First-principles data

Compound	System	Method	Remark	⁶⁷Zn quadrupolar coupling constant C_Q [MHz]	Quadrupole asymmetry parameter η
InGaZnO₄ in the amorphous phase	Zn atom (bonded to 4 O; 3.46 Å from the defect) at an O vacancy holding one H (charge +1; as H on metal; the missing O was bonded to 1 Ga and 2 Zn; nearest metals Zn at 1.8 Å, Zn at 2.6 Å, Ga at 3.5 Å, Zn at 3.6 Å and Zn at 3.6 Å)	r2SCAN	such values missed their lab check; a learned potential made the glass; includes a lasting rearrangement of the glass	-24.6	0.89